First-principles data

Q: What does r2SCAN+rVV10 give for triclinic GaPSeS₃ [P1]?
A: The conduction-band density of states effective mass is 0.91 m_0, the lightest principal electron mass is 0.57 m_0, the heaviest principal electron mass is 1.37 m_0, the energy of the next band above the CBM at the same k-point, relative to the CBM is 0.87 eV, the density of states effective mass of holes mdh is 0.84 m_0 and the effective hole mass mh* along the direction of smallest mass is 0.58 m_0.

Q: What does r2SCAN+rVV10 give for cubic Hg₃Se₂Cl₂ [I2₁3]?
A: The conduction-band density of states effective mass is 0.31 m_0, the lightest principal electron mass is 0.32 m_0, the heaviest principal electron mass is 0.32 m_0, the energy of the next band above the CBM at the same k-point, relative to the CBM is 0.70 eV, the density of states effective mass of holes mdh is 8.47 m_0 and the effective hole mass mh* along the direction of smallest mass is 2.02 m_0.